1. MgHfTiO5 in Cmc21, +2.4% biaxial strain in the (001) plane: DFT (r2SCAN) lattice constant a 3.954 Å, lattice constant b 10.23 Å, lattice constant c 9.988 Å, density 5.433 g/cm³, mean distance to the nearest neighbour 1.964 Å, shortest distance from Hf to its first shell of neighbours 2.005 Å